DFT results

CsFeI3 (P63/mmc), spins alternating (0001) planes
functional: r²SCAN
magnetic moment: 0.0 Bohr magnetons per atom

wurtzite zinc polonide, +1% isotropic strain within the (0001) plane
functional: BLYP
E<sub>strained</sub> − E<sub>unstrained</sub>: 1.187 meV per atom
average in-plane normal stress (+ tensile, − compressive): 0.640 GPa

CaLaPt2Ni6B2 (P6/mmm), +1% biaxial strain in the (0001) plane
functional: r²SCAN
volume per atom: 14 Å³ per atom

MnPt4Cd3 (Pmmm)
functional: BEEF-vdW
remark: doubtful: it includes the strain energy of another functional's geometry
ΔE<sub>f</sub>: -0.3 eV per atom

HfTi2PdNi3P4 (Pm), on the lattice of HfTi2PdNi3As4
functional: HSE
DOS within ~0.4 eV of E<sub>F</sub>: 0.189 states/eV per atom

trigonal InAlWO6 (P-31c), +2.4% equibiaxial strain in (11-20)
functional: HSE
calculated energy gap: 3.9 eV

Al8N2AsP3Sb2 (C2)
functional: GGA-PBEsol
ΔE<sub>f</sub>: -0.5 eV per atom

CsNaO<sub>2</sub> (No. 15)
functional: r²SCAN
remark: doubtful
hole effective mass (harmonic mean over directions): 2.859 m0

V<sub>2</sub>Pt<sub>3</sub> (No. 71), -1.5% isotropic strain within the (100) plane
functional: GGA-PBEsol
volume per atom: 14 Å³ per atom

γ′-TiCo<sub>3</sub>, uniaxial [111] strain of +1.5%
functional: TASK
remark: doubtful
DOS within ~0.2 eV of E<sub>F</sub>: 0.790 states/eV per atom
average Fermi velocity: 2.913 10⁵ m/s
spin polarization P close to the Fermi level: -91.26 %
largest atomic spin magnetic moment: 1.288 μB

Zr<sub>5</sub>SnN<sub>8</sub> (No. 216)
functional: HSE
elastic tensor component C<sub>44</sub>: 122.5 GPa
polycrystalline Poisson's ratio ν (Hill average): 0.295
v<sub>L</sub> (polycrystal): 7.631 km/s
polycrystalline transverse sound velocity: 4.113 km/s
Debye temperature Θ<sub>D</sub> from the average sound velocity: 575.1 K

NaAc<sub>2</sub>RuSe<sub>6</sub> (No. 225)
functional: PBEsol+SOC
remark: not the ground state; doubtful
DOS within ~0.2 eV of E<sub>F</sub>: 0.963 states/eV per atom